We ran r²SCAN on YSc2In3S6 in C2/m and found that its minimum optical phonon frequency ω_min at the Γ point (imaginary modes negative) is -33.94 cm⁻¹. We ran r²SCAN on Zn2Cu2Ca3P4 in No. 164 (-4.5% uniaxial strain along [0001]) and found that its minimum optical phonon frequency ω_min at the Γ point (imaginary modes negative) is 64.13 cm⁻¹. When CaO in No. 194 (+1.5% biaxial strain in the (0001) plane, other dimensions held) is calculated with r²SCAN, the minimum optical phonon frequency ω_min at the Γ point (imaginary modes negative) is 173.8 cm⁻¹, the mean high-frequency relative permittivity is 3.581, the directionally averaged long-wavelength refractive index is 1.892 and the ne − no is 0.020. As measured, unstrained CaO (Fm-3m) has an electronic permittivity of 3.28 (square of refractive index, labelled sodium D line) and a refractive index of 1.838 (free lime in clinker). We ran r²SCAN on Ga3Rh4Ge in No. 123 and found that its minimum optical phonon frequency ω_min at the Γ point (imaginary modes negative) is 55.47 cm⁻¹.